First-principles data

compound	symmetry	system	theory	remark	me* [m₀]
Na2LiSbS4	No. 82	at the lattice parameters of Na2LiSbSe4	HSE06	doubtful	0.43
Mg3ZnSeS2Te	No. 5	-	PBEsol	-	0.20
SnGeSc4S8	R3m	on the lattice of SnGeSc4Se8	r2SCAN	-	1.21
InGa7Se5S3	No. 156	pressurized to 3 GPa	rev-vdW-DF2	-	0.13
PbSb2S4	No. 166	-	HSE06	-	0.23
AlO	No. 44	-3% (010) biaxial strain, out-of-plane dimension fixed	HSE06	doubtful	0.62
CsRbK2Sr4Bi4	No. 107	-	r2SCAN	-	0.19
palmierite-type Sr3V2O8	-	biaxial ε∥ = -1%, (10-10) plane	LDA	doubtful	1.80